DFT results

monoclinic ordered Mg0.2Cd0.4Zn0.4O in #8, mercury replacing zinc (Hg_Zn) (site 2 of 2), 1 in 6 by r2SCAN meta-GGA => a-axis length 11.20 Å, unit-cell parameter b 3.372 Å, unit cell dimension c 8.355 Å, average distance from the impurity site to the 4 nearest atoms 2.253 Å, relative change in volume per atom 2.661 %
tetragonal Sn2ZnPt9 in #123, lead replacing tin (Pb_Sn), 1 in 8 by PET-OMAD-S (machine-learned potential) => substitutional energy 1.3 eV
monoclinic BiFeLaBaO6 in #8, neutral oxygen monovacancy (V_O) (site 2 of 4), 30-atom cell by HSE06 hybrid DFT => total magnetic moment per cell 12 Bohr magnetons, largest on-site spin moment 4.030 Bohr magnetons
Ir2ZnAl in P4/mmm, neutral Ir vacancy, 32-atom cell, from the pure elements by DFT (PBEsol) => E_form 1.7 eV
Sc2In3AlN6 in Pmm2, neutral Sc vacancy (site 2 of 2), 48-atom cell, from the pure elements by SCAN+rVV10 (remark: doubtful: it includes the strain energy of another functional's geometry) => E_form 9.6 eV
tetragonal Al4Ca in #139, lanthanum replacing calcium (La_Ca), 1 in 9 by r2SCAN meta-GGA => a-axis length 4.343 Å, unit cell dimension c 11.16 Å, average distance from the impurity site to the 16 nearest atoms 3.432 Å, relative change in volume per atom 0.130 %
D022 Al3V in #139, zirconium replacing aluminum (Zr_Al) (site 1 of 2), 1 in 27 by HSE06 hybrid DFT (remark: doubtful: the average over energy may be far from the value at the Fermi level itself, and can even change the other way) => near-Fermi-level density of states (DOS, window half-width ≈ 0.4 eV) 0.157 states/eV per atom
orthorhombic Pd2Mo in #63, (1 0 0) surface, 12.3 Å film by HSE06 hybrid DFT => calculated band gap 0.0 eV